Computed values

crystal	symmetry	system	theory	remark	result
WSSe	P-3m1	+1.5% [11-20] uniaxial strain, lateral dimensions fixed	optB88-vdW	-	strain energy E_s 2.899 meV atom⁻¹; applied uniaxial stress (σ > 0 for tension) 3.013 GPa
cubic Ag2O	Pn-3m	-1.6% biaxial strain in the (001) plane	GGA-PBEsol	-	strain energy E_s 0.178 meV atom⁻¹; average in-plane stress (tensile positive) -0.100 GPa
CuAl	Pmmn	(010)-plane biaxial strain: +2.4%	GGA-PBE	doubtful	strain energy E_s 7.207 meV atom⁻¹
InTlN2	P3m1	(10-10)-plane biaxial strain: -1%	GGA-PBEsol	-	strain energy E_s 2.123 meV atom⁻¹; average in-plane stress (tensile positive) -1.887 GPa
ZnMgAsCl	-	atomically thin sheet, in-plane ε_xx = ε_yy = +1%	PET-OMAD-S+D3(BJ) (machine-learned potential)	-	strain energy E_s 1.905 meV atom⁻¹; average in-plane stress σ_2D (+ tensile, − compressive) 0.900 N/m
CsRbPb2Sn2O7	P3	+3% uniaxial strain along [1-100]	PET-MAD-S 1.6 (machine-learned potential)	-	strain energy E_s 3.019 meV atom⁻¹; applied uniaxial stress (σ > 0 for tension) 1.676 GPa
Ag2ClBr	Imma	+3.6% (001) biaxial strain, out-of-plane dimension fixed	GGA-PBE	-	strain energy E_s 13.01 meV atom⁻¹; average in-plane stress (tensile positive) 2.537 GPa
matlockite-type SrFCl	P4/nmm	+2.4% biaxial strain in the (001) plane, other dimensions held	PET-MAD-S 1.6 (machine-learned potential)	-	strain energy E_s 8.310 meV atom⁻¹; average in-plane stress (tensile positive) 2.639 GPa
Zn2SSe	P3m1	-3.6% (0001) biaxial strain, out-of-plane dimension fixed	GGA-PBEsol	doubtful	strain energy E_s 30.89 meV atom⁻¹
GeSc2SeTe3	Imm2	uniaxial [010] strain of -0.8%	GGA-PBEsol	-	strain energy E_s 0.881 meV atom⁻¹; applied uniaxial stress (σ > 0 for tension) -1.158 GPa
Zr2Hf3CN4	R3m	(10-10)-plane biaxial strain: -1%	MACE-MPA-0 (machine-learned potential)	-	strain energy E_s 3.803 meV atom⁻¹; average in-plane stress (tensile positive) -5.150 GPa
Ge3Si3N8	Imm2	uniaxial [100] strain of +2.25%	PET-OMAD-S (machine-learned potential)	-	strain energy E_s 6.936 meV atom⁻¹; applied uniaxial stress (σ > 0 for tension) 10.43 GPa
FeSi-type MnSi	-	uniaxial [110] strain of +3%	PET-OMat-S (machine-learned potential)	-	strain energy E_s 9.080 meV atom⁻¹; applied uniaxial stress (σ > 0 for tension) 8.154 GPa
Pb3Si5	Pmm2	+2% biaxial strain in the (001) plane, other dimensions held	PET-OMat-S (machine-learned potential)	-	strain energy E_s 6.657 meV atom⁻¹; average in-plane stress (tensile positive) 1.858 GPa
SnGeSeTe	R3m	+3% [0001] uniaxial strain, lateral dimensions fixed	DFT-LDA	-	strain energy E_s 3.737 meV atom⁻¹; applied uniaxial stress (σ > 0 for tension) 1.469 GPa
WMoSi4	P2	+3% biaxial strain in the (001) plane, other dimensions held	GGA-PBE	doubtful: it includes the strain energy of another functional's geometry	strain energy E_s 9.436 meV atom⁻¹
MoW2O9	Cmmm	+1% (001) biaxial strain, out-of-plane dimension fixed	GGA-PBE	-	strain energy E_s 3.790 meV atom⁻¹; average in-plane stress (tensile positive) 4.252 GPa
3R-MoSSe	R3m	+3% uniaxial strain along [11-20]	vdW-DF2	-	strain energy E_s 7.633 meV atom⁻¹; applied uniaxial stress (σ > 0 for tension) 3.603 GPa
MgSiN2	R3m	(0001)-plane biaxial strain: -1.5%	GGA-PBE	-	strain energy E_s 6.210 meV atom⁻¹; average in-plane stress (tensile positive) -6.023 GPa
α-SnCsI3	-	uniaxial [001] strain of -0.8%	PW91	-	strain energy E_s 0.380 meV atom⁻¹; applied uniaxial stress (σ > 0 for tension) -0.299 GPa
MnCdS2	Cm	uniaxial [100] strain of +2.4%	PET-OMat-S+D3(BJ) (machine-learned potential)	-	strain energy E_s 1.750 meV atom⁻¹; applied uniaxial stress (σ > 0 for tension) 1.066 GPa
Sn2SiGe3	Cm	+1.5% [010] uniaxial strain, lateral dimensions fixed	GFN1-xTB (tight binding)	-	strain energy E_s 1.803 meV atom⁻¹; applied uniaxial stress (σ > 0 for tension) 1.409 GPa
cubic TaKO3	-	(001)-plane biaxial strain: -1%	r²SCAN	-	strain energy E_s 4.531 meV atom⁻¹; average in-plane stress (tensile positive) -5.471 GPa
Mo5Si3	P63/mcm	uniaxial [0001] strain of -1%	MACE-MPA-0 (machine-learned potential)	-	strain energy E_s 1.486 meV atom⁻¹; applied uniaxial stress (σ > 0 for tension) -3.341 GPa
SnSiGe2	P3m1	(0001)-plane biaxial strain: -2%	PET-MAD-S 1.6 (machine-learned potential)	-	strain energy E_s 8.929 meV atom⁻¹; average in-plane stress (tensile positive) -2.920 GPa
AgTe3	Im-3m	uniaxial [111] strain of +0.75%	DFT-LDA	-	strain energy E_s 0.197 meV atom⁻¹; applied uniaxial stress (σ > 0 for tension) 0.310 GPa
Bi5Sb3	R3m	+1.6% [11-20] uniaxial strain, lateral dimensions fixed	GGA-PBE	-	strain energy E_s 1.818 meV atom⁻¹; applied uniaxial stress (σ > 0 for tension) 1.099 GPa
Al3Ga4InSb8	R3m	(10-10)-plane biaxial strain: -1.2%	PET-MAD-S 1.6 (machine-learned potential)	-	strain energy E_s 2.445 meV atom⁻¹; average in-plane stress (tensile positive) -1.149 GPa
Ag2CuIn	P3m1	+1.5% biaxial strain in the (0001) plane, other dimensions held	PET-MAD-S 1.6 (machine-learned potential)	-	strain energy E_s 3.757 meV atom⁻¹; average in-plane stress (tensile positive) 2.201 GPa
Mg2ZnO3	P-3m1	+2.4% biaxial strain in the (0001) plane	r²SCAN	-	strain energy E_s 12.82 meV atom⁻¹; average in-plane stress (tensile positive) 8.694 GPa
GeSiO4	Cmmm	(001)-plane biaxial strain: +2%	PET-OMat-S+D3(BJ) (machine-learned potential)	-	strain energy E_s 8.383 meV atom⁻¹; average in-plane stress (tensile positive) 7.269 GPa
θ-Ga2Cu	-	(001)-plane biaxial strain: -0.75%	MACE-MPA-0 (machine-learned potential)	-	strain energy E_s 0.580 meV atom⁻¹; average in-plane stress (tensile positive) -0.803 GPa